PBE0-D3(BJ)//ωB97X-D3(BJ) predicts that the polar dissociation of an isolated PH2 molecule to PH⁺ and H⁻ by electron impact (remark: not checked against measurements) has a thermochemical threshold energy at 0 K of 12.86 eV.

B2GP-PLYP-D3(BJ)//ωB97X-D3(BJ) gives the reaction PBr2(g) + e⁻ → PBr(g) + Br⁻(g) (remark: not checked against measurements) a thermochemical threshold energy at 0 K of -0.61 eV.

r2SCAN-D4//ωB97X-D3(BJ) gives the polar dissociation of an isolated FeCl(CO)4 molecule to Fe(CO)4⁺ and Cl⁻ by electron impact (remark: not checked against measurements; a ground state's spin is unsure) a thermochemical threshold energy at 0 K of 7.24 eV.

ωB97M-V//ωB97X-D3(BJ) predicts that the gas-phase dissociative ionization e⁻ + La(NH2)2 → La(NH2) + NH2⁺ + 2 e⁻ (remark: not checked against measurements) has a thermochemical threshold energy at 0 K of 14.90 eV.

ωB97M-V//ωB97X-D3(BJ) predicts that the reaction TaO2F(g) + e⁻ → TaO2(g) + F⁻(g) (remark: not checked against measurements) has a thermochemical threshold energy at 0 K of 2.72 eV.

B2GP-PLYP-D3(BJ)//ωB97X-D3(BJ) predicts that the electron-induced loss of a singly charged chlorine cation from gas-phase HfCl2Br leaving neutral HfClBr and 2 free electrons (remark: not checked against measurements) has a thermochemical threshold energy at 0 K of 18.09 eV.

r2SCAN-D4//ωB97X-D3(BJ) predicts that the gas-phase dissociative ionization e⁻ + Ti(NHMe)(OMe)3 → Ti(NHMe)(OMe)2 + OCH3⁺ (rearranged) + 2 e⁻ (remark: not checked against measurements) has a thermochemical threshold energy at 0 K of 11.54 eV.

r2SCAN-D4//ωB97X-D3(BJ) predicts that the gas-phase dissociative electron attachment e⁻ + Zn(EtCp) → Zn + EtCp⁻ (remark: not checked against measurements) has a thermochemical threshold energy at 0 K of -0.92 eV.

B2GP-PLYP-D3(BJ)//ωB97X-D3(BJ) predicts that the gas-phase dissociative electron attachment e⁻ + InMe2(NHMe) → InMe2⁻ + NHMe (remark: not checked against measurements) has a thermochemical threshold energy at 0 K of 1.71 eV.

CCSD(T)//ωB97X-D3(BJ) predicts that the gas-phase dissociative ionization e⁻ + 1,4-C6H4(NH2)2 → C6H6N (SMILES Nc1cc[c]cc1) + NH2⁺ + 2 e⁻ (parent molecule: 1,4-diaminobenzene) has a thermochemical threshold energy at 0 K of 15.49 eV.

r2SCAN-D4//ωB97X-D3(BJ) predicts that the gas-phase ion-pair formation e⁻ + MoO2Cl(OEt) → MoO2(OEt)⁺ + Cl⁻ + e⁻ (remark: not checked against measurements) has a thermochemical threshold energy at 0 K of 9.23 eV.

CCSD(T)//ωB97X-D3(BJ) gives the gas-phase dissociative electron attachment e⁻ + Si(allyl)Me3 → Si(allyl)Me2 + CH3⁻ (remark: not checked against measurements) a thermochemical threshold energy at 0 K of 3.84 eV.

PBE0-D3(BJ)//ωB97X-D3(BJ) gives the gas-phase ion-pair formation e⁻ + n-C3F7I → CF2ICF2⁻ (as loosely held pieces) + CF3⁺ + e⁻ (parent molecule: heptafluoro-1-iodopropane) (remark: not checked against measurements) a thermochemical threshold energy at 0 K of 9.68 eV.

PBE0-D3(BJ)//ωB97X-D3(BJ) gives the gas-phase dissociative ionization e⁻ + TiCl3(SMe) → TiCl3⁺ + SMe + 2 e⁻ (remark: not checked against measurements) a thermochemical threshold energy at 0 K of 11.59 eV.

ωB97M-V//ωB97X-D3(BJ) gives the gas-phase ion-pair formation e⁻ + GeCl(NMe2) → GeCl⁺ + NMe2⁻ + e⁻ (remark: not checked against measurements) a thermochemical threshold energy at 0 K of 10.12 eV.

B2GP-PLYP-D3(BJ)//ωB97X-D3(BJ) predicts that the gas-phase dissociative ionization e⁻ + RuCpMe → RuCp + CH3⁺ + 2 e⁻ (remark: not checked against measurements) has a thermochemical threshold energy at 0 K of 12.74 eV.